DFT results

In3Al5PAs7 (R3m) by r2SCAN+rVV10 -> calculated band gap 1.11 eV